First-principles data

r2SCAN+rVV10 gives TlCl₃(01-12) surface in #167 a semilocal ionisation energy of 8.39 eV and a semilocal electron affinity of 7.10 eV.

r2SCAN+U predicts that BiFe₂O₅ in #55 has a bulk modulus of 111 GPa.

r2SCAN+rVV10 predicts that the (10-14) surface of KNdTeSe in R3m has a surface energy of 0.4 J/m2.

DFT-r2SCAN gives K2AgSbO4 in P4/mmm a density of 4.85 g/cm³, an energy above competing phases of 76 meV/atom and a cohesive energy of 3.67 eV/atom.

revTPSS gives Sc2Ti6C7 in C2/m a net magnetic moment of 0.0 μB/atom.

HSE06, as a correction to r2SCAN+rVV10 gives Rb₄Li₃CuSe₂S₂(001) surface in #115 an ionisation energy by HSE06 of 2.28 eV and an electron affinity by HSE06 at the most stable face of -0.54 eV.

r2SCAN+rVV10 gives Ge₂NbOF₇ in #4 a net magnetic moment of 0.0 μB/atom.

DFT-r2SCAN gives Pt4Zn11Al in P4/mmm a volume of 14 Å³/atom.

r2SCAN+rVV10 predicts that Rb₅Ce₂GdS₈ in #12 has a formation energy of -1.9 eV/atom.

r2SCAN+rVV10, without spin-orbit coupling, averaged at 300 K, over all directions gives Cs₂AgYF₆ in #225 a mean hole mass of 4.27 mₑ.

r2SCAN+rVV10 gives Cs₂InBTe₅ in #1 a density of 4.89 g/cm³, an energy above competing phases of 70 meV/atom and a cohesive energy of 3.16 eV/atom.

DFT-r2SCAN gives ScZr4Ir2Cu3Sn5 in C2 a bulk modulus of 121 GPa.

G₀W₀@r2SCAN (with r2SCAN's spin-orbit coupling added) predicts that Ac₃BiS₃ in #198 has a calculated least direct gap by G0W0 with spin-orbit coupling of 1.66 eV and a calculated excess of the least direct gap over the band gap by G0W0 with spin-orbit coupling of 0.00 eV.

DFT-r2SCAN predicts that La3AlO in Pm-3m has a net magnetic moment of 0.0 μB/atom.

DFT-r2SCAN gives monoclinic Bi₄Ti₃O₁₂ a bulk modulus of 84 GPa.

DFT-r2SCAN predicts that rhombohedral NdAlO₃(10-14) surface has a surface energy of 1.6 J/m2.